| formula | case | method | remark | ¹¹⁵In C_Q [MHz] | electric-field-gradient (EFG) asymmetry η |
|---|---|---|---|---|---|
| amorphous InGaZnO4 of low density (4.75 g/cm³) | In atom (bonded to 5 O at 2.06 to 2.30 Å), defect-free, quenched sample 6 | DFT (r2SCAN) | such values missed their lab check, which had only other elements; a learned potential made the glass | -148 | 0.08 |